First-principles data

When a nitrogen-on-boron antisite defect in zinc-blende BN (charge -1, spin 1/2, about Cs symmetry, nucleus: B with 4 N at 1.48 to 1.58 Å, 1.48 Å from the atom with the most spin, mean of 2 alike) is calculated with PBEsol on HSE06 geometries, the isotropic ¹¹B hyperfine coupling a is -9.81 MHz, the axial ¹¹B hyperfine coupling b (A∥ = a + 2b) is 1.97 MHz, the quadrupole coupling eQVzz/h of ¹¹B is -0.75 MHz and the net spin on the atom (in its Voronoi cell) is 0.006 electrons.